Calculated properties

- AsGa2N (space group P3m1, no. 156), (11-20) slab, 7.1 Å film: PET-MAD-S 1.6 (machine-learned potential) surface energy 0.13 J m-2
- AuCu3-type LaPd3, (111) slab, 9.8 Å film: r²SCAN surface energy 1.21 J m-2